{"formula": "β-ZrF₄(100) decorated with a single ZrF₄ unit", "case": "reaction Zr(OH)3* + F* + H2O(g) → Zr(OH)4* + HF(g) at the added Zr atom (originally bonded to 6 F), 1.54 nm² supercell", "xc": "rev-vdW-DF2//r2SCAN+rVV10", "remark": "not checked against measurements", "energy change on ligand uptake [eV]": 0.30}
{"formula": "alpha-quartz silica", "case": "complex of a C-for-Si substitution and an O vacancy, M_tot = 1 μ_B at q = -1, M_tot = 0 μ_B at q = -2", "xc": "DD-r2SCAN + one-dimensional multiphonon theory with HSE06 coupling", "remark": "it has rearranged away from the named sites; the repulsion is overstated; such values missed their lab check badly, and real capture can be far faster", "electron-capture cross section of the -1 charge state at room temperature, direct multiphonon process [cm²]": 1.1e-19}
{"formula": "fluorinated bixbyite In2O3(111), with 3.4 F per nm²", "case": "reaction In* + 3 F* + 2 iPrOH(g) → In vacancy + InF(OiPr)2(g) + 2 HF(g) at a top In atom (originally bonded to 3 O and 3 F), 1.78 nm² cell", "xc": "RPBE//r2SCAN+rVV10", "remark": "r2SCAN+rVV10 missed its lab check on which materials etch", "energy of the overall reaction per atom removed [eV]": 4.55}
{"formula": "Si-rich a-SiN:H with 13 at.% H (Si₅₂N₅₆H₁₆ model)", "case": "reaction Si-H + HBr → Si-Br + H2 of one molecule with one Si-H bond, at one 1.5 Å bond picked for a low transition state and for a low product, with the attacked Si bonded to 1 H, 2 N and 1 Si, and the leaving H to 1 Si", "xc": "rev-vdW-DF2 on r2SCAN+rVV10 geometries", "remark": "the same calculation in r2SCAN+rVV10 missed its lab check on reaction energies; the glass is a bond-switching model", "net reaction energy (zero at infinitely separated molecule and glass, byproduct evolved as free gas, exothermic negative) [eV]": -1.39}
{"formula": "otherwise bare GaN(101̄0)", "case": "reaction NH3(g) + CH3* → NH2* + CH4(g) (exchange with a surface group; the molecule's H atom bonds to the surface group's C atom, and the rest of the molecule stays on the surface) at a surface Sc atom next to N, neighbouring N site occupied by H, cell area 1.32 nm²", "xc": "transition-state theory on r2SCAN+rVV10", "remark": "not checked against measurements", "log10[k(700 °C)/s⁻¹], starting from the adsorbed state": 10.9, "log10[k(900 °C)/s⁻¹], starting from the adsorbed state": 11.2, "log10[k(1100 °C)/s⁻¹], starting from the adsorbed state": 11.4}
{"formula": "amorphous In-Zn-O with In:Zn = 5:1", "case": "In atom (bonded to 5 O at 2.07 to 2.24 Å), undefected host, quenched structure no. 4", "xc": "r2SCAN meta-GGA", "remark": "such values missed their lab check, which had only other elements; a learned potential made the glass", "nuclear quadrupole interaction constant C_Q(¹¹⁵In) [MHz]": -212, "quadrupole asymmetry parameter η": 0.75}
{"formula": "gaseous TiH(NHMe)3", "case": "name: hydridotris(methylamido)titanium", "xc": "binary-encounter-Bethe (BEB) theory on G0W0 levels//ωB97X-D3(BJ)", "remark": "not checked against measurements", "total electron impact ionisation cross-section at 70 eV [Å²]": 22.2, "total electron impact ionisation cross-section at 100 eV [Å²]": 21.6, "total electron impact ionisation cross-section at 200 eV [Å²]": 17.2, "total electron impact ionisation cross-section at 500 eV [Å²]": 10.1, "total electron impact ionisation cross-section at 1000 eV [Å²]": 6.15}
{"formula": "monoclinic HfO₂(001)/amorphous SiO₂ stack", "case": "O atom (bonded to 4 Hf at 2.18 to 2.23 Å; 3.1 Å from the defect's centre; 2.6 Å into the monoclinic HfO2 from the interface) at an O vacancy (charge 0; 0.8 Å into the monoclinic HfO2 from the interface) in a stack", "xc": "HSE06 hybrid DFT", "remark": "one small model of the interface", "IAO atomic charge of oxygen in the electronic ground state [e]": -0.81}
{"formula": "HfN (hafnium nitride)", "sg": "Fm3̄m, cubic", "case": "Geᵢ migration", "xc": "r2SCAN meta-GGA", "Bader charge on Ge at the saddle point [e]": -0.32, "μ(Ge) at the transition state [μB]": 0, "saddle-point relaxation volume [Å³]": 28.1, "closest Ge-N contact in the saddle-point configuration [Å]": 1.87, "closest Ge-Hf contact in the saddle-point configuration [Å]": 2.29}
{"formula": "near-interface Si-O bond in HfO₂/SiO₂ on Si₀.₇₅Ge₀.₂₅(001) strained to the Si lattice", "case": "1.7 Å into the amorphous SiO2 from interface 1, the upper (001) face of Si0.75Ge0.25 against SiO2, total charge 0, reaction: among the atoms of Si-O + H2O, a step that breaks Hf-O and O-H and forms O-H and Si-O", "xc": "HISS", "remark": "one path at one site in one model; an end point may not be fully relaxed; not checked against measurements", "EIS − E(site⁰) − E(H₂O, gas) [eV]": -1.59, "energy change from the isolated neutral site and gaseous H₂O to the final state [eV]": 0.94}
{"formula": "fluorinated (0001)-oriented alpha-phase Al₂O₃, fluorine areal density 10.2×10¹⁴ cm⁻²", "case": "reaction Al* + 3 F* + CF3COOH(g) → Al vacancy + AlF2(CF3COO)(g) + HF(g) at a top Al atom (originally bonded to 3 F and 3 O), reconstructed surface, 1.37 nm² cell", "xc": "ωB97M-V//r2SCAN+rVV10", "remark": "r2SCAN+rVV10 missed its lab check on which materials etch; the surface has many rebuilt forms, and lower ones may exist", "energy of the overall reaction per atom removed [eV]": 4.45}
{"formula": "a-In–Ga–Zn–O with cation ratio In:Ga:Zn = 2:1:3", "case": "Zn atom (bonded to 4 O; 3.81 Å from the defect) at an O vacancy (charge 0; the missing O was bonded to 2 In, 1 Ga and 1 Zn; nearest metals In at 2.3 Å, In at 2.4 Å, Zn at 2.5 Å, Ga at 3.0 Å and Zn at 3.2 Å)", "xc": "LAK on r2SCAN geometries", "remark": "such values missed their lab check; a learned potential made the glass; the sign means little, as η is near 1", "⁶⁷Zn quadrupole coupling C_Q (eQV_zz/h) [MHz]": 19.6}
{"formula": "acetylacetonate complex Al(acac)Cl₂ adsorbed on the Al-terminated (100) surface of NiAl", "case": "acac: acetylacetonate", "xc": "detailed balance with unit sticking on rev-vdW-DF2", "remark": "this method missed its lab check on binding energies; an adsorbate has partly split", "log10 of the desorption rate constant in s⁻¹ at 200 °C": -18.0, "log10 of the desorption rate constant in s⁻¹ at 300 °C": -11.4, "log10 of the desorption rate constant in s⁻¹ at 400 °C": -6.9}
{"formula": "3-atom In cluster on bare CoSi₂(111), ending in a Si-Co-Si trilayer", "case": "lowest-energy structure found, unreacted with the surface", "xc": "r2SCAN+rVV10", "remark": "this method missed its lab check", "Eb/n relative to isolated adatoms (positive = attractive) [eV]": -0.13, "adatom detachment energy (one atom, final state an isolated adatom) [eV]": -0.17, "per-atom atomisation energy of the adsorbed cluster into gas-phase atoms, leaving the clean slab [eV]": 3.34}
{"formula": "wurtzite gallium nitride", "sg": "P6₃mc, hexagonal", "case": "complex of an Al-for-Ga substitution and a N interstitial, charge +3, C3v symmetry, local vibrational mode: the 2nd highest of 6, 2-fold degenerate", "xc": "r2SCAN meta-GGA", "remark": "may lie within the host's longitudinal optical band", "harmonic frequency ω [cm⁻¹]": 771, "harmonic vibrational frequency (72-site supercell, single k-point) [cm⁻¹]": 784}
{"formula": "cubic yttrium oxide", "case": "Ti-for-Y substitution, at the Y site with 6 O neighbors (average distance 2.28 Å), spin moment 0 μB in the +1 charge state and 1 μB in the 0 charge state", "xc": "r2SCAN meta-GGA", "configuration coordinate displacement ΔQ for the +1/0 transition [amu^½ Å]": 1.55, "largest atomic displacement between the +1 and 0 charge states [Å]": 0.13}
{"formula": "zinc-blende gallium phosphide", "case": "vacancy on the P sublattice, in the q = +3 charge state", "xc": "r2SCAN + T-matrix", "remark": "not checked against measurements; the defect's scattering is probably a little low; a charged defect's resonance can depend on the cell's size; a lower structure may have been missed; this charge state may not be the stable one", "lowest phonon resonance frequency (sharp or broad resonance) in the scattering phase shifts [THz]": 2.8}
{"formula": "clean Rh(111)", "case": "C atom (bonded to 3 H and Si; one of 2 alike) of intact adsorbed SiMe2Cl2, surface coverage 1.01 nm⁻²", "xc": "r2SCAN ΔSCF on r2SCAN+rVV10 geometries", "remark": "its lab check passed, but had no case like this; at best metastable, as a reacted form is lower; the hole is probably overscreened in this small cell", "C 1s core-level binding energy (CLBE, Fermi-level reference, aligned to one measured peak) [eV]": 284.61}
{"formula": "beta-silicon nitride", "case": "complex of a Si antisite on the N site and a H interstitial, at the N site with 3 Si neighbors (average distance 1.74 Å), spin moment 0 μB in the 0 charge state and 1 μB in the -1 charge state", "xc": "DD-r2SCAN", "remark": "one charge is never the lowest (negative U)", "ε(0/-) − Ev [eV]": 5.63, "Ec − ε(0/-) [eV]": 1.32}
{"formula": "gaseous Cr(CO)5(CNMe)⁻", "case": "doublet, in loosely held pieces, anion of: pentacarbonyl(methyl isocyanide)chromium", "xc": "ωB97X-D3(BJ)", "shortest Cr–C distance [Å]": 1.817}
{"formula": "clean Co(0001)", "case": "intact adsorbed OH, surface coverage 1.19 nm⁻²", "xc": "r2SCAN on r2SCAN+rVV10 geometries", "Φ_(surface+adsorbate) [eV]": 4.46}
{"formula": "adsorbate-free ZrN(100)", "case": "etch step CF4(g) → CF3 (on 2 Zr) + F (on 1 Zr) (CF4 breaking its C-F bond), 1.36 nm² supercell", "xc": "RPBE//r2SCAN+rVV10", "remark": "not checked against measurements; its electronic state is in doubt", "pre-reaction adsorption energy, negative for a bound state [eV]": 0.22, "energy of reaction, separated reactants to product [eV]": -2.87}
{"formula": "Zr(CH3C(CH2)CH3)Cp2Cl adsorbed on Al-terminated D023-ZrAl3(110)", "xc": "optB88-vdW//rev-vdW-DF2", "remark": "the same calculation in rev-vdW-DF2 missed its lab check", "formation energy taking Zr(s), CH₄(g), HCl(g) and H₂(g) as the reference states [eV]": 9.56}
{"formula": "otherwise H-covered Si(110)", "case": "reaction SnH3* + H* → SnH2* + H2(g) (elimination from an adsorbed fragment; the group's H leaves with the other site's H) at two bonded surface atoms (Si-SnH3 and Si-H), 1.25 nm² cell", "xc": "HSE06-D3(BJ)//r2SCAN+rVV10", "remark": "not checked against measurements", "reaction energy to the infinitely separated products, at the most favorable site found [eV]": 1.40}
{"formula": "MoO2Cl2 adsorbed on Si-terminated tetragonal MoSi2(112) precovered with 5.6 I per nm²", "case": "1.24 nm² cell", "xc": "r2SCAN+rVV10//rev-vdW-DF2", "remark": "the same calculation in rev-vdW-DF2 missed its lab check on clean surfaces; the surface itself rearranges; the layer rearranges into a higher form than its reference, and a lower one may exist; an adsorbed state may be short-lived; the search may have missed a lower arrangement of the layer", "change in adsorption energy relative to the clean surface (positive = weaker binding) [eV]": 1.11}
{"formula": "the aqueous cleavage of the Si-Si bond of SiF3-SiH2PH2 (a cluster model of phosphorus-doped silicon) by HF", "case": "3 further explicit waters, etchant at 1 mol/L, associative path", "xc": "LC-ωPBE-D3(BJ)/SMD//B3LYP-D4", "remark": "this method missed its lab check", "largest free energy barrier at 25 °C measured from the reactants or any preceding minimum [kJ mol⁻¹]": 120.1, "log10 of the Eyring rate constant per bond (s⁻¹) at 25 °C and 1 M etchant": -8.3}
{"formula": "clean Cu(111)", "case": "O atom (in OH; bonded to H, and to 3 Cu of the surface) of the adsorbed product of the step H2O → OH* + H* (H2O dissociates at a bond to H), surface coverage 1.14 nm⁻²", "xc": "PBEsol ΔSCF on r2SCAN+rVV10 geometries", "remark": "not checked against measurements; the product may have lower forms", "O 1s BE shift from O with 2 bonded H neighbors in H₂O vapor (WF of the adsorbate-free surface added) [eV]": -3.66}
{"formula": "4H-silicon carbide", "sg": "P6₃mc, hexagonal", "case": "complex of a Sc-for-Si substitution and a Si vacancy, both on k sites of Si, spin moment 2 μB in charge state -1 and 3 μB in charge state -2, metastable in charge state -2", "xc": "DD-r2SCAN", "remark": "the same atoms are lower as another defect; the spin is unsure; a lower electronic state was found; the pair isn't bound at some charges; one vibration describes it poorly; such values missed their lab check", "Huang–Rhys factor S for relaxation in charge state -1 from the geometry of charge state -2": 6.7, "effective phonon energy at charge -1, -1/-2 configuration coordinate [meV]": 31, "Huang–Rhys factor S for relaxation in charge state -2 from the geometry of charge state -1": 49, "effective phonon energy at charge -2, -1/-2 configuration coordinate [meV]": 39}
{"formula": "gaseous IrO2Cl", "case": "name: chlorodioxoiridium", "xc": "binary-encounter-Bethe (BEB) theory on G0W0 levels//ωB97X-D3(BJ)", "remark": "not checked against measurements", "Maxwellian-averaged ionization rate coefficient at an electron temperature of 2 eV [m³/s]": 1.6e-16, "Maxwellian-averaged ionization rate coefficient at an electron temperature of 3 eV [m³/s]": 1.6e-15, "Maxwellian-averaged ionization rate coefficient at an electron temperature of 5 eV [m³/s]": 1.2e-14, "Maxwellian-averaged ionization rate coefficient at an electron temperature of 10 eV [m³/s]": 6.9e-14}
{"formula": "the aqueous cleavage of the Ge-Ge bond of Ge(OH)3-GeH3 (a cluster model of germanium) by water (helped by H3PO4)", "case": "3 further explicit waters, etchant at 1 mol/L, associative path", "xc": "ωB97M-V/C-PCM//B3LYP-D4", "remark": "this method missed its lab check", "G_rel of the reactant complex (RC) at 25 °C, with the infinitely separated reactants set to zero [kJ mol⁻¹]": 20.9, "Gibbs free energy at 25 °C of adduct intermediate Int1 referenced to the infinitely separated reactants [kJ mol⁻¹]": 53.7, "ΔG‡ of TS2 (Ge–O bond making with H transfer, 25 °C) measured from the separated reactants [kJ mol⁻¹]": 106.4, "Gibbs free energy of the second intermediate (adduct) relative to the separated reactants at 25 °C [kJ mol⁻¹]": 97.7, "G(TS3, Ge-O breaking) − ΣG(isolated reactants) at 25 °C [kJ mol⁻¹]": 125.7, "G(INT3, adduct) − G(separated reactants) at 25 °C [kJ mol⁻¹]": 54.1}
{"formula": "rutile TiO2 with 1 S for O in 16 formula units", "case": "stress-free, space group Fmm2, the ideal rutile cell's axes a ≤ b, single domain at 0 K and fixed strain", "xc": "r2SCAN+rVV10 with PBEsol's Born charges and ε∞", "remark": "this method missed its lab check; the rutile cell can't hold a distortion that may lower it; the cell is polar, so this may be a frozen ferroelectric's response; undoped rutile TiO2 comes out much too soft", "average static dielectric constant": 265, "static κ along the a axis": 218, "static permittivity εb": 218, "static dielectric constant along c": 361}
{"formula": "gaseous Nb(O)H(OiPr)2⁻", "case": "doublet, anion of: hydridodiisopropoxooxoniobium", "xc": "ωB97X-D3(BJ)", "largest oxygen–niobium–oxygen bond angle [deg]": 119}